* amorphous HfO₂ with 6.7 OH per 100 Å² of surface, reaction O-H* + Hf(MeCp)2Me(OMe) → O-Hf(MeCp)2(OMe)* + CH4 (Hf(MeCp)2Me(OMe) = methoxo(methyl)bis(methylcyclopentadienyl)hafnium) at a full inhibitor layer of (dimethylamino)trimethylsilane (bound by SiMe3(NMe2) + H* → SiC3H9* + C2H7N; 2.5 per nm²), 1.19 nm² cell: HSE06-D3(BJ)//r2SCAN+rVV10 (remark: not checked against measurements; a surface atom is drawn up, over an unknown barrier; one patch of a glass that a learned potential made) ΔE_rxn (separated reactants → adsorbed products) -0.32 eV, reaction energy including product desorption, relative to the separated reactants -0.51 eV
* dissociation step *CNH → *NH + *C on the (101̄5) facet of Ru: optB88-vdW//rev-vdW-DF2 (remark: not checked against measurements) reaction energy at infinite separation of the adsorbed species 0.10 eV
* decomposition of surface-bound BHOH to surface-bound BOH and hydrogen adatom on Mo(110): r2SCAN+rVV10//rev-vdW-DF2 (remark: not checked against measurements) reaction energy at infinite separation of the adsorbed species -0.19 eV
* amorphous SiO2, reaction Si-O + H2S → Si-SH + H-O of one molecule with one Si-O bond, at one 1.62 Å bond picked as typical, with the attacked Si bonded to 4 O, and the leaving O to 2 Si at an angle of 128° to the bond: PBE0-D3(BJ) on r2SCAN+rVV10 geometries (remark: the same calculation in r2SCAN+rVV10 missed its lab check on reaction energies; a learned potential made the glass) overall reaction energy from the free gas molecule and guest-free glass to the product (negative if downhill) 1.30 eV
* TiN(100) (clean surface), reaction [C4H9S]* + MoOF4 → F* + [C4H9S]MoOF3* at a full inhibitor layer of butanethiol (bound by BuSH → C4H9S* + ½ H2; 5.6 per nm²), less one molecule per cell,, 1.78 nm² cell: rev-vdW-DF2//r2SCAN+rVV10 (remark: not checked against measurements; in the adsorbed product the ligand only bridges to the surface; the reference layer relaxed to a lower form) ΔE_rxn (separated reactants → adsorbed products) -1.30 eV
* surface reaction CHC(ads) + O(ads) → C2(ads) + OH(ads) on Rh(211): RPBE//rev-vdW-DF2 (remark: not checked against measurements) reaction energy at infinite separation of the adsorbed species 0.34 eV
* decomposition of surface-bound CH₂ to surface-bound CH and hydrogen adatom on Cu(111): optB88-vdW//rev-vdW-DF2 (remark: not checked against measurements) reaction energy at infinite separation of the adsorbed species 0.44 eV
* the reaction WCl4* → WCl3* + Cl* on W(110): rev-vdW-DF2 (remark: this method puts whole depositions too far uphill) reaction energy at infinite separation of the adsorbed species -0.52 eV
* RuCl(CO)(a) → RuCl(a) + CO(a) on the (110) face of CsCl-prototype RuSi terminated by both Ru and Si: RPBE//rev-vdW-DF2 (remark: this method puts whole depositions too far uphill) reaction energy at infinite separation of the adsorbed species 0.09 eV
* Si₀.₅Ge₀.₅(100)-(2×1), with one F on each dimer atom, etch step (*Ge)SiF3 + F(g) → *Ge• + SiF4(g) (F• breaking the last Si-Ge back bond, from the Si side; once the site has reacted with 2 F2), at a site where one Si atom starts bonded to F at 1.56, F at 1.59, F at 1.59, Ge at 2.36 Å, 1.22 nm² cell: rev-vdW-DF2//r2SCAN+rVV10 (remark: not checked against measurements; its electronic state is in doubt; one random arrangement of the alloy) energy change from the separated reactants to the products as adsorbed, desorption not included -5.02 eV, product desorption energy 0.41 eV
* Cu2O(100) with 5.6 bridging OH per nm² (a model of copper's native oxide), reaction O-H* + Hf(MeCp)2Me(OMe) → O-Hf(MeCp)2Me* + MeOH (Hf(MeCp)2Me(OMe) = methoxo(methyl)bis(methylcyclopentadienyl)hafnium), 1.43 nm² cell: r2SCAN+rVV10 (remark: not checked against measurements) ΔE_rxn (separated reactants → adsorbed products) -0.99 eV, reaction energy including product desorption, relative to the separated reactants -0.63 eV, desorption energy of the gaseous by-product 0.36 eV
* elementary step SiF₂N(CH₃)₂* + * → SiFN(CH₃)₂* + F* on CoSi₂(111) with Si termination: optB88-vdW//rev-vdW-DF2 (remark: not checked against measurements) reaction energy at infinite separation of the adsorbed species 0.80 eV
* amorphous Al₂O₃ with 7.2 OH per 100 Å² of surface, reaction AlMe3 → AlMe2* + Me* (AlMe3 = trimethylaluminium), 1.11 nm² cell: r2SCAN+rVV10 (remark: not checked against measurements; one patch of a glass that a learned potential made; other bonds change too; the slab has a lower form) reaction energy before product desorption, relative to the separated reactants, with the surface annealed -1.95 eV
* Re(0001) with 1.0 F per nm² on its terrace, etch step *ReF2 + *F → ReF3(g) (the Re is an adatom, and takes F from the terrace), 1.05 nm² cell: rev-vdW-DF2//r2SCAN+rVV10 (remark: not checked against measurements) energy of reaction to the adsorbed products, desorption energy not included -0.03 eV
* reaction Si(CH3)(N(C(CH3)(NCH(CH3)2))(CH(CH3)2))* → iPr-amd* + SiCH3* on Co(0001), iPr-amd: N,N'-diisopropylacetamidinate: RPBE//rev-vdW-DF2 (remark: not checked against measurements) reaction energy at infinite separation of the adsorbed species -0.26 eV
* amorphous Si3N4 with 4.3 NH2 and 4.3 NH per nm², reaction [C2H3O2]* + Ru(C6H6)(chd) → [C2H3O2]Ru(C6H6)* + chd (Ru(C6H6)(chd) = (benzene)(1,3-cyclohexadiene)ruthenium) at a full inhibitor layer of acetic acid (bound by AcOH + NH2* → C2H3O2* + NH3; 4.3 per nm²), 1.16 nm² cell: HSE06-D3(BJ)//r2SCAN+rVV10 (remark: not checked against measurements; its edge-sharing tetrahedra may be unusually reactive; one patch of a glass that a learned potential made; the slab has a lower form) reaction energy including product desorption, relative to the separated reactants 1.63 eV
* the reaction CH3N(C)CH2CN(CH)CH3* → CH3N(C)CH2C* + CH3NCH* on Ni(111): RPBE//rev-vdW-DF2 (remark: not checked against measurements) reaction energy at infinite separation of the adsorbed species -0.89 eV
* organosilicate glass (SiCOH) with one methyl group to each Si (modelled as Si22C22O33H66), reaction Si-O + HBr → Si-Br + H-O of one molecule with one Si-O bond, at one 1.65 Å bond picked for a low product, with the attacked Si bonded to 3 O and 1 C, and the leaving O to 2 Si at an angle of 128° to the bond: r2SCAN+rVV10 (remark: this method missed its lab check on reaction energies; the glass is a bond-switching model) overall reaction energy from the free gas molecule and guest-free glass to the product (negative if downhill) -0.27 eV
* reaction Ir(CH2CHCHCH2)(Cp)* → Ir(cyclo[CCHCHCHCH])(CH2CHCHCH2)* + H* on Ir(111): rev-vdW-DF2 (remark: this method puts whole depositions too far uphill) reaction energy at infinite separation of the adsorbed species -3.13 eV
* fragmentation of cyclo[C(CH₂CH₃)(SiCl₂)CHCHCHCH] into ethylcyclopentadienyl and SiCl₂ (all species adsorbed) on the (011) plane of IrSi (Si termination, axes ordered b < a < c): rev-vdW-DF2 (remark: not checked against measurements) reaction energy at infinite separation of the adsorbed species 0.16 eV
* Pt(111) with its terrace covered by 8.4 F per nm², etch step *PtF5 + *F → PtF6(g) (the Pt is an adatom, and takes F from the terrace), 1.07 nm² cell: rev-vdW-DF2//r2SCAN+rVV10 (remark: not checked against measurements; its electronic state is in doubt; the initial surface has a lower form) energy of reaction to the adsorbed products, desorption energy not included -0.10 eV, E(adsorbed product, lowest form found) − E(reactant state) -0.48 eV
* otherwise H-passivated 4H-SiC(0001) surface with bilayer-high steps, reaction SiHCl(g) → SiHCl* (addition to dangling bonds; the Si atom bridges the two sites) at an atom of a step's edge and the lower terrace's nearest (bare C and bare Si), 2.62 nm² cell: rev-vdW-DF2//r2SCAN+rVV10 (remark: not checked against measurements) reaction energy relative to the separated reactants -4.62 eV
* the reaction CH3N(CH2)CH3* → CH3N(CH)CH3* + H* on Al/Co-terminated CoAl(110): r2SCAN+rVV10//rev-vdW-DF2 (remark: not checked against measurements; the slab's lower magnetic state isn't used) reaction energy at infinite separation of the adsorbed species -0.28 eV
* decomposition AlBrI* → AlI* + Br* over Al-terminated γ-TiAl(110): rev-vdW-DF2 (remark: this method puts whole depositions too far uphill) reaction energy at infinite separation of the adsorbed species 0.22 eV
* the reaction CH3CHCHC* → CH2CHCHC* + H* on Si-terminated C49-TiSi2(021) (axes a < c < b): RPBE//rev-vdW-DF2 (remark: not checked against measurements) reaction energy at infinite separation of the adsorbed species 0.24 eV
* SiFI₂* dissociation to SiFI* + I* over the hexagonal MoSi₂(101̄1) surface with Si termination: rev-vdW-DF2 (remark: not checked against measurements; an adsorbate has partly split; the surface itself rearranges) reaction energy at infinite separation of the adsorbed species -0.79 eV
* H-free amorphous silicon oxycarbide with 9 at.% C (Si₄₂C₁₀O₆₄ model), reaction Si-O + H2 → Si-H + H-O of one molecule with one Si-O bond, at one 1.68 Å bond picked for a low product, with the attacked Si bonded to 3 O and 1 C, and the leaving O to 2 Si at an angle of 125° to the bond: r2SCAN+rVV10 (remark: this method missed its lab check on reaction energies; the glass is a bond-switching model) overall reaction energy from the free gas molecule and guest-free glass to the product (negative if downhill) -0.44 eV
* the reaction H2O* + O* → 2 OH* on Si-terminated PtSi(011) (axes b < a < c): optB88-vdW//rev-vdW-DF2 (remark: not checked against measurements; the surface itself rearranges) reaction energy at infinite separation of the adsorbed species -1.97 eV
* otherwise H-covered Ge(001) with a (2×1) reconstruction, reaction SiH2Cl* + H* → SiH2* + HCl(g) (elimination from an adsorbed fragment; the group's Cl leaves with the other site's H) at neighbouring atoms of two dimers in one row (Ge-SiH2Cl and Ge-H), 2.56 nm² cell: HSE06-D3(BJ)//r2SCAN+rVV10 with a ωB97M-V cluster correction (remark: not checked against measurements; the path's product lies well above the lowest) reaction energy including product desorption 3.05 eV, E_rxn, adsorbed final state, no desorption 2.73 eV, desorption energy of the gaseous product 0.32 eV
* Si(100)-(2×1):H with one H per dimer atom, reaction MoO2Cl2 → MoOCl2* + O*, 1.18 nm² cell: rev-vdW-DF2//r2SCAN+rVV10 (remark: not checked against measurements; the path was followed in a higher electronic state) reaction energy before product desorption, relative to the separated reactants, with the surface annealed -0.58 eV
* amorphous MoO₃ with 4.1 × 10¹⁴ OH/cm² (model of Mo native oxide), reaction O-[C6H11]* + MoCl5 → O-MoCl4* + [C6H11]Cl at a full inhibitor layer of 3-hexyne (bound by hexyne + H* → C6H11*; 2.7 per nm²), 1.46 nm² cell: r2SCAN+rVV10 (remark: not checked against measurements; one patch of a glass that a learned potential made) ΔE_rxn (separated reactants → adsorbed products) -0.50 eV, reaction energy including product desorption, relative to the separated reactants 0.00 eV
* amorphous TiO₂ with 4.1 OH per 100 Å² of surface, reaction O-H* + TiCl4 → O-TiCl3* + HCl, 1.46 nm² cell: r2SCAN+rVV10 (remark: not checked against measurements; one patch of a glass that a learned potential made) ΔE_rxn (separated reactants → adsorbed products) -1.27 eV, reaction energy including product desorption, relative to the separated reactants -0.79 eV, desorption energy of the gaseous by-product 0.48 eV